Calculated properties

According to LDA, Ca<sub>3</sub>MgTe<sub>4</sub> in Pm-3m (remark: doubtful: it includes the strain energy of another functional's geometry) has an energy of mixing from CaTe and MgTe in the Fm-3m structure of 30.25 meV/atom.